Calculated properties

With harmonic transition-state theory on optB88-vdW//rev-vdW-DF2, we obtain for the reaction SiF* → F* + Si* on Ir(100) (remark: the same calculation in rev-vdW-DF2 missed its lab check on barriers) a log10 k_f(200 °C) in s⁻¹ of -11.2, a log10 k_f(300 °C) in s⁻¹ of -7.0, a log10 k_f(400 °C) in s⁻¹ of -4.0 and a base-10 logarithm of the per-site reverse rate constant in s⁻¹ at 300 °C and unit coverages of 7.7. With ωB97M-V/SMD//B3LYP-D4, we obtain for the aqueous cleavage of the Zr-O bond of Zr(OH)3-OZr(OH)3 (a cluster model of ZrO2) by acetic acid (3 further explicit waters, etchant at 1 mol/L, a path on which the metal first binds the new group) (remark: this method missed its lab check; the metal has fewer neighbors than in many solids, so may react far more easily than its film; the metal may hold too few waters; ωB97M-V's barriers on metals are below measured ones; forms with a further bridge, which can be much lower, were left out) an activation free energy at 25 °C (largest rise from the reactants or any earlier minimum) of 49.9 kJ mol⁻¹ and a log10 of the per-bond transition state theory rate in s⁻¹ at 25 °C in 1 M etchant of 4.1. With HSE06, we obtain for the aluminum-boron pair (Al_Mg–B_Mg) in rock-salt magnesium oxide (in its lowest form at each charge) (remark: the supercell may bias an open shell's anisotropy; not checked against measurements) a min eig(P_ij), elastic dipole tensor, q = +1, E_F − E_VBM = 0 (positive for expansion) of -7.6 eV, an elastic dipole P_mid (intermediate eigenvalue, positive for outward expansion of the crystal), charge +1, E_F = VBM of -4.0 eV and a highest principal component of the elastic dipole tensor, P_max (charge state +1, Fermi level at the valence band maximum, positive for expansion of the host) of 5.0 eV. With r2SCAN, we obtain for a Ga atom (with a share of the trapped electrons; neighbours O at 1.85 and 1.88 Å; H at 1.60 Å; nearest metal In at 2.57 Å; 1.27 Å from the defect) at an O vacancy with one H 2.4 Å away (charge -1; as H on metal; the missing O was bonded to 1 In and 2 Ga; the metals nearest to the vacant site are Ga at 1.3 Å, In at 1.9 Å, Ga at 2.2 Å, Ga at 3.6 Å and In at 3.6 Å) in amorphous In-Ga oxide (In:Ga = 1:1) (remark: such values missed their lab check; a learned potential made the glass; metals trap two of the electrons, and in HSE06 such forms are almost never as stable as charge +1; the sign means little, as η is near 1) a ⁷¹Ga QCC (C_Q) of -15.0 MHz and an asymmetry η_Q of the quadrupole coupling tensor of 0.96. With RPBE//r²SCAN+rVV10, we obtain for the reaction Zr* + 4 F* + 2 H2(g) → Zr vacancy + ZrH2F2(g) + 2 HF(g) at a top Zr atom (originally bonded to 6 F) on β-ZrF4(-111) (1.80 nm² cell) (remark: r2SCAN+rVV10 missed its lab check on which materials etch) an overall reaction energy per removed atom of 4.87 eV. With r²SCAN+rVV10, we obtain for the ligand transfer F* + Zn(CH3)2 → CH3* + ZnF(CH3), which hands CH3 to a top La atom (originally bonded to 9 F) on LaF3(0001) slab (1.33 nm² cell) a q_Bader(F, reacting atom) at the TS of -0.78 e, a q_Bader(Zn, reacting atom) at the TS of 1.03 e and a q_Bader(C, reacting atom) at the TS of -0.41 e. Calculations on a shorted capacitor of polar (Pca21) HfO2 (001) between B-ended ZrB2(0001) electrodes (8 cation planes thick, AlB2-type ZrB2 strained to fit the film, abrupt single-domain model, polarization counted from cubic fluorite) with r²SCAN+rVV10 (remark: the same calculation in HSE06 missed its lab check) yield a hole barrier height for polarization directed toward the interface of 1.61 eV. With LDA on PBEsol geometries, we obtain for N atoms randomly occupying interstitial sites in Ir-Al compound IrAl (space group Pm-3m, cubic) (6.1 per 100 lattice sites, begun on the site that a learned potential chose) (remark: the interstitials may not be on their most stable site; many interstitials left their starting site) a DOS at E_F of 0.18 states/(eV atom).